Calculated properties

PBEsol predicts that monoclinic GeSiN₂O [#8] has a ρ of 3.748 g/cm³ and a mean distance to the closest neighbouring atom of 1.712 angstrom.
PBE gives orthorhombic Al₃AsSb₂ [#44] a ρ of 3.982 g/cm³, a mean distance to the closest neighbouring atom of 2.560 angstrom, a length of lattice vector a of 4.286 angstrom, a b of 12.85 angstrom, a c lattice constant of 6.048 angstrom and a ⟨dNN⟩ (Al site, 4-fold coordination) of 2.624 angstrom.
PBEsol predicts that rhombohedral Zn₂SSe [#160] has a ρ of 4.838 g/cm³, a mean distance to the closest neighbouring atom of 2.349 angstrom, a length of lattice vector a of 3.885 angstrom, a c lattice constant of 19.05 angstrom and a shortest interatomic distance involving Zn of 2.316 angstrom.
PBE+D3(BJ) gives trigonal Mo₃NbS₄Se₄ [#156] a ρ of 6.077 g/cm³, a mean distance to the closest neighbouring atom of 2.459 angstrom, a length of lattice vector a of 3.247 angstrom, a c lattice constant of 24.69 angstrom and a ⟨dNN⟩ (Nb site, 6-fold coordination) of 2.507 angstrom.
PBE gives cubic TlPb₃ [#225] a ρ of 10.73 g/cm³, a mean distance to the closest neighbouring atom of 3.463 angstrom, a length of lattice vector a of 7.997 angstrom and a ⟨dNN⟩ (Tl site, 8-fold coordination) of 3.463 angstrom.
PBEsol gives tetragonal Sr₂TiSnO₆ [#123] a ρ of 5.752 g/cm³, a mean distance to the closest neighbouring atom of 2.123 angstrom, a length of lattice vector a of 3.989 angstrom, a c lattice constant of 7.943 angstrom and an average distance from the Sr site to its first coordination shell of 2.806 angstrom.
PBE predicts that tetragonal ZrNb₂H₄ [#88] has a ρ of 6.778 g/cm³, a mean distance to the closest neighbouring atom of 1.988 angstrom, a length of lattice vector a of 5.746 angstrom, a c lattice constant of 8.341 angstrom and a ⟨dNN⟩ (Nb site, 4-fold coordination) of 1.982 angstrom.
PBEsol predicts that monoclinic In₄Ga₂NAs₅ [#5] has a ρ of 5.755 g/cm³, a mean distance to the closest neighbouring atom of 2.369 angstrom, a length of lattice vector a of 5.752 angstrom, a b of 17.22 angstrom, a c lattice constant of 5.752 angstrom and a β angle of the conventional unit cell of 90.35 degrees.
PBE predicts that SiSn [Imm2] has a ρ of 4.388 g/cm³, a mean distance to the closest neighbouring atom of 2.568 angstrom, a length of lattice vector a of 4.247 angstrom, a b of 4.297 angstrom, a c lattice constant of 18.27 angstrom and a ⟨dNN⟩ (Sn site, 4-fold coordination) of 2.682 angstrom.
PBE predicts that InBAs2 [R3m] has a ρ of 5.366 g/cm³, a mean distance to the closest neighbouring atom of 2.249 angstrom, a length of lattice vector a of 3.863 angstrom, a c lattice constant of 19.79 angstrom and an average distance from the As site to its first coordination shell of 2.253 angstrom.
r2SCAN predicts that rhombohedral NaBiHf₂O₆ [#146] has a ρ of 8.485 g/cm³, a mean distance to the closest neighbouring atom of 2.110 angstrom, a length of lattice vector a of 5.699 angstrom, a c lattice constant of 14.30 angstrom and an average distance from the Hf site to its first coordination shell of 2.066 angstrom.
PBEsol gives hexagonal V₂SbTe [#187] (remark: not the ground state) a ρ of 7.267 g/cm³, a mean distance to the closest neighbouring atom of 2.720 angstrom, a length of lattice vector a of 4.117 angstrom, a c lattice constant of 5.466 angstrom and a ⟨dNN⟩ (V site, 8-fold coordination) of 2.740 angstrom.
PBE predicts that hexagonal TiCuSb [#194] has a ρ of 7.572 g/cm³, a mean distance to the closest neighbouring atom of 2.703 angstrom, a length of lattice vector a of 4.524 angstrom, a c lattice constant of 5.769 angstrom and a ⟨dNN⟩ (Sb site, 11-fold coordination) of 2.864 angstrom.
PBEsol predicts that triclinic NaCrMn₃O₈ [#2] has a ρ of 3.845 g/cm³, a mean distance to the closest neighbouring atom of 1.945 angstrom, a length of lattice vector a of 5.627 angstrom, a b of 5.637 angstrom, a c lattice constant of 6.586 angstrom and a ⟨dNN⟩ (Na site, 6-fold coordination) of 2.485 angstrom.
PBEsol predicts that tetragonal K₂LaNdO₄ [#119] has a ρ of 5.125 g/cm³, a mean distance to the closest neighbouring atom of 2.370 angstrom, a length of lattice vector a of 5.037 angstrom, a c lattice constant of 10.86 angstrom and a ⟨dNN⟩ (K site, 4-fold coordination) of 2.551 angstrom.
r2SCAN predicts that MgAl2ZrO6 [R32] has a ρ of 4.690 g/cm³, a mean distance to the closest neighbouring atom of 1.906 angstrom, a length of lattice vector a of 5.102 angstrom, a c lattice constant of 12.51 angstrom and a ⟨dNN⟩ (Zr site, 3-fold coordination) of 2.007 angstrom.